Calculated properties

formula, space group, case, functional, remark, result
LaMnNP, P4/nmm, -, HSE06, -, average DOS within approximately ±0.4 eV of the Fermi level 0.102 states/eV per atom; spin polarization near the Fermi level 19.88 %; highest spin magnetic moment among all atomic sites 2.101 Bohr magnetons
YbAl2Ge2, P-3m1, "neutral Al-on-Yb antisite, 30-atom cell", r²SCAN, doubtful, average DOS within approximately ±0.4 eV of the Fermi level 2.273 states/eV per atom
Hf2TaS5Te, P3m1, "substitutional Ga impurity at the Hf site (6-fold site), on 1 of 8 sublattice sites", r²SCAN, -, average DOS within approximately ±0.4 eV of the Fermi level 0.334 states/eV per atom
Ga2AsSb, P21, "neutral Sb vacancy, 32-atom cell", PBEsol, -, average DOS within approximately ±0.4 eV of the Fermi level 0.389 states/eV per atom
Hf6TiN7, R-3, "neutral H interstitial defect, 28-atom supercell", r²SCAN+SOC, -, average DOS within approximately ±0.4 eV of the Fermi level 0.311 states/eV per atom
SrCa5Ag6, P2/m, "neutral Ca vacancy (site 1 of 3), 24-atom cell", optB88-vdW, -, average DOS within approximately ±0.4 eV of the Fermi level 0.609 states/eV per atom
SrAgGe3, I4mm, "neutral Sr vacancy, 25-atom cell", r²SCAN, -, average DOS within approximately ±0.4 eV of the Fermi level 0.306 states/eV per atom
Nb3B4, C2/m, -, HSE12s, -, average DOS within approximately ±0.4 eV of the Fermi level 0.252 states/eV per atom
(10-10) Mg2NiSi surface, P6_3/mmc, 3.5 Å thin film, PBEsol, -, average DOS within approximately ±0.4 eV of the Fermi level 0.445 states/eV per atom
LaMnRuP2, I-4m2, "neutral La monovacancy, 25-atom supercell", rev-vdW-DF2, -, average DOS within approximately ±0.4 eV of the Fermi level 0.754 states/eV per atom
YCu3Ga2, P6_3/mmc, -, PBEsol, -, average DOS within approximately ±0.4 eV of the Fermi level 0.438 states/eV per atom
BaCaSb, P4/nmm, -, r²SCAN-L, -, average DOS within approximately ±0.4 eV of the Fermi level 1.159 states/eV per atom
Pd6InSb, P-6m2, "substitutional Zn impurity at the In site, on 1 of 6 sublattice sites", PBEsol, -, average DOS within approximately ±0.4 eV of the Fermi level 0.478 states/eV per atom
C38-type manganese aluminum germanide, -, "substitutional Cu impurity at the Mn site, on 1 of 8 sublattice sites", r²SCAN+rVV10, -, average DOS within approximately ±0.4 eV of the Fermi level 0.358 states/eV per atom; spin polarization near the Fermi level 12.93 %; total spin magnetic moment of the cell 17.74 Bohr magnetons; highest spin magnetic moment among all atomic sites 2.893 Bohr magnetons
TiMoS3Te, P3m1, "substitutional In impurity at the Mo site (next to 6 S), on 1 of 6 sublattice sites", LDA, -, average DOS within approximately ±0.4 eV of the Fermi level 0.536 states/eV per atom
Zr6RuTe2, P31m, "neutral Te interstitial, 27-atom cell", PBEsol, -, average DOS within approximately ±0.4 eV of the Fermi level 0.738 states/eV per atom